| formula | space group | method | volume per atom [A^3/atom] |
|---|---|---|---|
| Rb2KScH6 | No. 225 | r²SCAN | 19.0 |
| Zn2MnTe3 | No. 9 | r²SCAN+rVV10 | 29.0 |
| Rb4HgBr6 | No. 167 | r²SCAN+rVV10 | 35.6 |
| NaTlInCl3 | No. 11 | r²SCAN+rVV10 | 27.2 |